DFT results

The (001) facet of MgLa₂ (Cmcm) (8.6 Å thin film) was studied in PBEsol+D3(BJ) (remark: doubtful: the cells may differ in a second way, such as a distortion that only some of them made, so their differences needn't come from the stated change), where its mean density of states in a window of roughly ±0.2 eV centred on EF equals 1.692 states/eV per atom. Within PET-OMAD-S (machine-learned potential), LaAgCu (C2/m) is found to have a frequency of the lowest Γ-point optical mode (negative values denote imaginary frequencies) of 81.95 cm⁻¹. Cs₂AgCuBr₆ (I4/mmm) was studied in SOGGA, where its calculated minimum vertical band gap equals 0.417 eV. The (100) facet of Ti₃Ag (P4/nmm) (5.7 Å thin film) was studied in DFT (r2SCAN), where its ⟨dNN⟩ equals 2.735 angstrom, its height difference between the highest and lowest nuclei in the film equals 5.443 angstrom and its shortest interatomic distance equals 2.666 angstrom. Within r2SCAN+D3(BJ)-ATM, C substituting for P in LaPt₂SnP (Cmme) (1-in-6 replacement) (remark: doubtful: it includes the strain energy of another functional's geometry) is found to have a substitutional energy of 3.6 eV. Within MACE-MPA-0 (machine-learned potential), the (100) facet of TiPd₃ (I4/mmm) (9.7 Å thin film) is found to have a γ_surf of 1.8 J/m2. Within DFT-PBEsol, Mg substituting for Mo in beta-ZnMoO₄ (1-in-4 replacement) is found to have a substitutional energy of 7.4 eV. Within MACE-MPA-0 (machine-learned potential), a neutral La-on-Zr antisite in LaZr2CrN4 (P21/m) (32-atom cell, from the pure elements) is found to have an E_f of 1.6 eV. Ti₆Ir₅ (Cmmm) was studied in DFT-PBEsol, where its volume equals 15 Å³ per atom. Within r2SCAN+D3(BJ), Cl substituting for O (site 1 of 2) in LiBC2O4F2 (Cmcm) (1 in 16) is found to have a total spin moment per cell of 1 μ_B and a maximum local spin moment of 0.198 μ_B. Sc8Se7N (Fmmm) (close pair) was studied in HSEsol (remark: doubtful: it includes the strain energy of another functional's geometry), where its defect pairing energy (negative when pairing is favourable) equals -0.008 eV. Pd₃Ni₇ (P6̄m2) was studied in PBEsol+DMFT, where its maximum long-time d-shell magnetic moment in the paramagnetic phase equals 0.523 μ_B and its max. d-shell μ_inst equals 1.057 μ_B. Within vdW-DF-cx, Rh₆BSn₄ (P6₃/mmc) is found to have a mean density of states in a window of roughly ±0.4 eV centred on EF of 0.290 states/eV per atom. Within r2SCAN+D3(BJ), a neutral Li interstitial defect in Hf₂ZrNb₂S₁₀ (P3m1) (simulation box of 45 atoms) is found to have a mean density of states in a window of roughly ±0.4 eV centred on EF of 0.366 states/eV per atom. Within DFT (r2SCAN), Y₃Sc₃RuBi₂ (P31m) is found to have a lattice parameter a of 7.971 angstrom and a lattice parameter c of 4.198 angstrom. Within DFT-PBEsol, the (101̄0) facet of Y₆RuSb₂ (P6̄2m) (7.0 Å thin film) is found to have a calculated band gap of 0.0 eV. Al substituting for Pb in Pb2TiNbO6 (Fm-3m) (1 in 8) was studied in r2SCAN+SOC, where its mean density of states in a window of roughly ±0.4 eV centred on EF equals 0.241 states/eV per atom. Mg2PdO4 (Cmmm) was studied in DD-RSH-CAM, where its calculated width of the largest electronic gap close to EF equals 5.026 eV and its calculated E_LUMO − E_HOMO equals 5.026 eV. Cr substituting for Ti in Ti₂InN (P6₃/mmc) (1-in-16 replacement) was studied in DFT-PBEsol, where its lattice parameter a equals 3.044 angstrom, its lattice parameter c equals 13.85 angstrom, its average of the 3 shortest interatomic distances from the doping site equals 2.037 angstrom and its change in cell volume per atom equals -0.837 %. A neutral I vacancy (site 4 of 4) in TeI4 (P-1) (30-atom cell) was studied in r2SCAN+D3(BJ) (remark: doubtful), where its calculated width of the largest electronic gap close to EF equals 0.512 eV. A substitutional Re dopant (site 2 of 3) in open-framework Si (Si24) (1-in-36 replacement) was studied in DFT (LDA) (remark: doubtful: it includes the strain energy of another functional's geometry), where its substitutional energy equals 3.3 eV. The (110) facet of Sc₄AgZn (P4/mmm) (4.6 Å thin film) was studied in DFT-PBEsol, where its γ_surf equals 1.2 J/m2. Within sX-LDA, the (112̄0) facet of ZnSiO₃ (R3m) (11.0 Å thin film) is found to have a calculated minimum vertical band gap of 4.707 eV. Within DFT-PBEsol, Lu substituting for Ta in Ta₂VO₆ (P4₂/mnm) (1-in-8 replacement) (remark: not the ground state) is found to have a substitutional energy of -2.4 eV.